DFT results

Compound, Symmetry, System, Theory, Remark, Isotropic hyperfine coupling constant a_iso for ¹¹⁵In [MHz], "Axial component of the ¹¹⁵In hyperfine tensor, (A∥ − a_iso)/2 [MHz]"
bixbyite In2O3, "Ia-3, no. 206", "complex of an Al atom occupying an In lattice site and a N atom occupying an O lattice site, charge 0, spin 1/2, on the In site with 6 O at a mean 2.18 Å, about C1 symmetry, nucleus: In with 5 O at 2.14 to 2.29 Å and 1 N at 2.22 Å, 2.22 Å from the atom with the most spin", r²SCAN on HSE06 geometries, the isotropic part lacks core polarization, -180, -3.65
zinc-blende InP, -, "complex of a Se atom occupying a P lattice site and a P vacancy, charge +1, spin 1/2, about C1 symmetry, nucleus: In with 3 P at 2.56 to 2.62 Å and 1 In at 3.29 Å, 4.1 Å from the atom with the most spin", HSE, this charge is never the stable one; the isotropic part lacks core polarization, 1483, 55.1
monoclinic InGaZnO4, "P2/m, no. 10", "complex of a Li atom occupying a Zn lattice site and antisite Zn on the Ga sublattice, Ga and Zn ordered in rows, charge +1, spin 3/2, about C1 symmetry, nucleus: In with 6 O at 2.15 to 2.24 Å, 4.45 Å from the atom with the most spin", PBEsol on HSE06 geometries, the isotropic part lacks core polarization, -23.9, 0.59